DFT results

amorphous In-Ga-O with In:Ga = 1:2, Ga atom (bonded to 4 O; 3.89 Å from the defect) at interstitial H (charge -1; as a hydroxyl; nearest metals Ga at 2.4 Å, Ga at 2.4 Å, Ga at 2.5 Å, In at 2.6 Å and Ga at 3.1 Å); HSE06 on r2SCAN geometries (remark: such values missed their lab check; a learned potential made the glass; metals trap two of the electrons, and in HSE06 such forms are almost never as stable as charge +1; includes a lasting rearrangement of the glass); gallium-71 quadrupolar coupling C_Q -11.5 MHz
amorphous phase of In-Ga-Zn-O with 1:4:1 cation stoichiometry, Ga atom (bonded to 5 O; 3.73 Å from the defect) at interstitial H (charge -1; as H on metal; nearest metals Ga at 1.6 Å, Zn at 2.7 Å, Ga at 3.1 Å, Ga at 3.2 Å and Zn at 3.3 Å); LAK on r2SCAN geometries (remark: such values missed their lab check; a learned potential made the glass; usually not the lowest form at this charge); gallium-71 quadrupolar coupling C_Q 16.4 MHz
amorphous Ga-Zn-O with Ga:Zn = 2:1, Ga atom (bonded to 4 O; 3.11 Å from the defect) at interstitial H (charge -1; as a hydroxyl; nearest metals Ga at 2.4 Å, Zn at 2.5 Å, Zn at 3.1 Å, Ga at 3.1 Å and Zn at 3.2 Å); LAK on r2SCAN geometries (remark: such values missed their lab check; a learned potential made the glass; it may ionize in a larger cell; metals trap two of the electrons; the sign means little, as η is near 1); gallium-71 quadrupolar coupling C_Q -20.5 MHz
non-crystalline InGaZnO4 formed by cooling at 3 kelvin per picosecond, Ga atom (bonded to 4 O at 1.81 to 1.88 Å) (the highest in coupling of 3 such), defect-free, melt-quenched sample 6; HSE06 on r2SCAN geometries (remark: such values missed their lab check; a learned potential made the glass); gallium-71 quadrupolar coupling C_Q 17.1 MHz
amorphous phase of In-Ga-Zn-O with 1:3:2 cation stoichiometry, Ga atom (bonded to 4 O; 2.86 Å from the defect) at an O vacancy holding one H (charge +1; as H on metal; the missing O was bonded to 2 Ga and 1 Zn; nearest metals Ga at 1.8 Å, Ga at 1.9 Å, Zn at 2.2 Å, Ga at 2.9 Å and Zn at 3.4 Å); r2SCAN meta-GGA (remark: such values missed their lab check; a learned potential made the glass); gallium-71 quadrupolar coupling C_Q 24.5 MHz; asymmetry parameter of the nuclear quadrupole interaction 0.73
amorphous Ga-Zn-O with Ga:Zn = 1:2, Ga atom (bonded to 4 O at 1.81 to 1.89 Å), defect-free, melt-quenched sample 3; HSE06 on r2SCAN geometries (remark: such values missed their lab check; a learned potential made the glass); gallium-71 quadrupolar coupling C_Q -19.6 MHz
amorphous Ga-Zn-O with Ga:Zn = 5:1, Ga atom (bonded to 5 O; 3.16 Å from the defect) at interstitial H (charge -1; as H on metal; nearest metals Ga at 1.6 Å, Ga at 2.7 Å, Ga at 3.2 Å, Ga at 3.2 Å and Zn at 3.4 Å); LAK on r2SCAN geometries (remark: such values missed their lab check; a learned potential made the glass; usually not the lowest form at this charge; includes a lasting rearrangement of the glass); gallium-71 quadrupolar coupling C_Q -15.6 MHz
amorphous Ga-Zn-O with Ga:Zn = 1:1, Ga atom (bonded to 4 O; 3.84 Å from the defect) at an O vacancy holding two H (charge 0; as two H on metals; the missing O was bonded to 2 Ga and 1 Zn; nearest metals Ga at 1.8 Å, Ga at 2.1 Å, Zn at 2.1 Å, Ga at 3.5 Å and Zn at 3.7 Å); HSE06 on r2SCAN geometries (remark: such values missed their lab check; a learned potential made the glass); gallium-71 quadrupolar coupling C_Q -25.5 MHz
amorphous In-Ga-O with In:Ga = 1:5, Ga atom (bonded to 4 O; 3.87 Å from the defect) at an O vacancy holding two H (charge 0; as two H on metals; the missing O was bonded to 3 Ga; nearest metals Ga at 1.9 Å, Ga at 2.0 Å, Ga at 2.1 Å, Ga at 3.7 Å and Ga at 3.9 Å); HSE06 on r2SCAN geometries (remark: such values missed their lab check; a learned potential made the glass); gallium-71 quadrupolar coupling C_Q 24.6 MHz
amorphous In-Ga-O with In:Ga = 2:1, Ga atom (bonded to 4 O; 3.46 Å from the defect) at interstitial H (charge -1; as H on metal; nearest metals In at 1.8 Å, In at 2.3 Å, Ga at 2.5 Å, In at 3.2 Å and Ga at 3.5 Å); HSE06 on r2SCAN geometries (remark: such values missed their lab check; a learned potential made the glass; usually not the lowest form at this charge); gallium-71 quadrupolar coupling C_Q -18.1 MHz
amorphous In-Ga-O with In:Ga = 1:1, Ga atom (bonded to 4 O; 3.87 Å from the defect) at interstitial H (charge -1; as H on metal; nearest metals Ga at 1.8 Å, In at 1.9 Å, In at 3.0 Å, In at 3.6 Å and In at 3.7 Å); r2SCAN meta-GGA (remark: such values missed their lab check; a learned potential made the glass; usually not the lowest form at this charge; includes a lasting rearrangement of the glass); gallium-71 quadrupolar coupling C_Q 25.7 MHz; asymmetry parameter of the nuclear quadrupole interaction 0.68
amorphous In-Ga-Zn oxide (In:Ga:Zn = 3:2:1), Ga atom (neighbours O at 1.86, 1.87, 1.99 and 2.04 Å; H at 1.67 Å; nearest metal Zn at 2.85 Å; 1.67 Å from the defect) at interstitial H (charge -1; as H on metal; nearest metals Ga at 1.7 Å, Zn at 1.7 Å, Ga at 2.4 Å, In at 2.9 Å and In at 2.9 Å); LAK on r2SCAN geometries (remark: such values missed their lab check; a learned potential made the glass; usually not the lowest form at this charge; the sign means little, as η is near 1); gallium-71 quadrupolar coupling C_Q -23.5 MHz; asymmetry parameter of the nuclear quadrupole interaction 0.99
amorphous Ga2O3, Ga atom (neighbours O at 1.84, 1.89, 1.94, 2.00 and 2.05 Å; nearest metal Ga at 3.04 Å; 2.52 Å from the defect) at interstitial H (charge +1; as a hydroxyl; nearest metals Ga at 2.4 Å, Ga at 2.5 Å, Ga at 3.0 Å, Ga at 3.1 Å and Ga at 3.2 Å); LAK on r2SCAN geometries (remark: such values missed their lab check; a learned potential made the glass); gallium-71 quadrupolar coupling C_Q -12.0 MHz; asymmetry parameter of the nuclear quadrupole interaction 0.78
amorphous phase of In-Ga-Zn-O with 2:3:1 cation stoichiometry, Ga atom (bonded to 5 O; 3.90 Å from the defect) at interstitial H (charge -1; as H on metal; nearest metals Ga at 1.6 Å, Ga at 2.3 Å, Ga at 2.5 Å, Ga at 2.7 Å and Ga at 3.0 Å); LAK on r2SCAN geometries (remark: such values missed their lab check; a learned potential made the glass; usually not the lowest form at this charge); gallium-71 quadrupolar coupling C_Q -11.3 MHz
amorphous phase of In-Ga-Zn-O with 1:1:2 cation stoichiometry, Ga atom (bonded to 4 O; 3.02 Å from the defect) at interstitial H (charge -1; as H on metal; nearest metals Zn at 1.6 Å, Ga at 1.8 Å, Zn at 2.9 Å, Ga at 3.0 Å and Ga at 3.3 Å); r2SCAN meta-GGA (remark: such values missed their lab check; a learned potential made the glass; usually not the lowest form at this charge; includes a lasting rearrangement of the glass); gallium-71 quadrupolar coupling C_Q -11.8 MHz; asymmetry parameter of the nuclear quadrupole interaction 0.68
amorphous phase of In-Ga-Zn-O with 4:1:1 cation stoichiometry, Ga atom (bonded to 4 O at 1.83 to 1.86 Å), defect-free, melt-quenched sample 7; HSE06 on r2SCAN geometries (remark: such values missed their lab check; a learned potential made the glass); gallium-71 quadrupolar coupling C_Q 7.0 MHz
amorphous Ga-Zn oxide (Ga:Zn = 1:5), Ga atom (bonded to 4 O; 2.89 Å from the defect) at an O vacancy holding one H (charge +1; as H on metal; the missing O was bonded to 1 Ga and 2 Zn; nearest metals Zn at 1.7 Å, Zn at 1.8 Å, Ga at 2.9 Å, Zn at 3.0 Å and Zn at 3.5 Å); LAK on r2SCAN geometries (remark: such values missed their lab check; a learned potential made the glass); gallium-71 quadrupolar coupling C_Q -13.6 MHz
amorphous In-Ga-O with In:Ga = 3:1, Ga atom (bonded to 4 O at 1.81 to 1.86 Å) (the 2nd highest in coupling of 3 such), defect-free, melt-quenched sample 7; r2SCAN meta-GGA (remark: such values missed their lab check; a learned potential made the glass); gallium-71 quadrupolar coupling C_Q -10.3 MHz; asymmetry parameter of the nuclear quadrupole interaction 0.62
amorphous phase of In-Ga-Zn-O with 1:2:1 cation stoichiometry, Ga atom (bonded to 5 O; 3.52 Å from the defect) at interstitial H (charge -1; as H on metal; nearest metals Zn at 1.6 Å, Zn at 1.8 Å, Zn at 2.9 Å, In at 3.3 Å and Ga at 3.5 Å); HSE06 on r2SCAN geometries (remark: such values missed their lab check; a learned potential made the glass; usually not the lowest form at this charge; includes a lasting rearrangement of the glass); gallium-71 quadrupolar coupling C_Q -17.0 MHz